Computed values

| Crystal | Space group | Method | Result |
|---|---|---|---|
| Sc2Ir | Pnma, No. 62 | r²SCAN | unscreened Drude plasma frequency ħω_p 2.33 eV; smallest eigenvalue of the unscreened plasma frequency tensor 2.12 eV; position of the lowest plasmon resonance 12.44 eV; αs (opaque sample) 48 %; visible transmittance T_vis at a film thickness of 10 nm 29 %; spectral width of the indefinite-permittivity range 0.00 eV |
| CaNiGeN | P4/nmm, No. 129 | r²SCAN | unscreened Drude plasma frequency ħω_p 3.35 eV; smallest eigenvalue of the unscreened plasma frequency tensor 2.27 eV; position of the lowest plasmon resonance 13.23 eV; onset of interband transitions 0.60 eV; αs (opaque sample) 61 %; visible transmittance T_vis at a film thickness of 10 nm 42 % |
| Y2Pd4Al5 | Fmmm, No. 69 | r²SCAN | unscreened Drude plasma frequency ħω_p 3.52 eV; smallest eigenvalue of the unscreened plasma frequency tensor 3.41 eV; position of the lowest plasmon resonance 14.24 eV; localised surface plasmon Q factor (−ε1/ε2) for 633 nm light 0.28; αs (opaque sample) 42 %; visible transmittance T_vis at a film thickness of 10 nm 33 % |
| Ba2MgGa7 | P-4m2 | r²SCAN | unscreened Drude plasma frequency ħω_p 3.65 eV; smallest eigenvalue of the unscreened plasma frequency tensor 2.11 eV; position of the lowest plasmon resonance 11.96 eV; αs (opaque sample) 40 %; visible transmittance T_vis at a film thickness of 10 nm 18 %; spectral width of the indefinite-permittivity range 0.00 eV |